compound & space group & functional & remark & formation energy [eV/atom] \\
\hline
Al$_3$Rh$_7$ & No. 12 & PET-MAD-S 1.6 (machine-learned potential) & - & -0.62 \\
In$_4$Ba$_4$AsP$_3$ & No. 6 & DFT (PBEsol) & - & -0.80 \\
Nb$_2$HfB$_4$ & No. 71 & DFT-LDA & doubtful: it includes the strain energy of another functional's geometry & -0.93 \\
NiCaSi$_2$ & No. 63 & DFT (PBEsol) & - & -0.66 \\
Pt$_3$SnS$_8$ & No. 164 & r2SCAN+D3(BJ) & - & -0.55 \\
BiRuAs & No. 14 & PET-MAD-S 1.6 (machine-learned potential) & - & -0.19 \\
Pd$_2$Te$_2$SeS & No. 156 & rVV10 & - & -0.29 \\
Al$_8$RhCoRu$_6$ & No. 65 & PET-OMat-S (machine-learned potential) & - & -0.69 \\